DFT results

FeSi2 [P4/mmm], (110) surface, 7.6 Å film by HISS → computed band gap 0.00 eV [experiment: bulk FeSi2 (Cmce): band gap 0.88 eV (thermal gap, extrapolated to 0 K, intrinsic resistivity)]
SrCaMg4O6 [C2/m] by HSE06 → computed band gap 4.93 eV